Simulation summary

According to r2SCAN+rVV10, the reaction Te-O + H2O → Te-OH + H-O of one molecule with one Te-O bond in TeO$_2$ glass (at one 1.88 Å Te–O bond picked for a low product, with the attacked Te bonded to 3 O, and the leaving O to 2 Te at 129° to the bond, before the molecule arrives) (remark: a learned potential made the glass) has a q$_{Bader}$(attacked Te) of 2.35 e and a Bader charge on the leaving O atom of -1.15 e.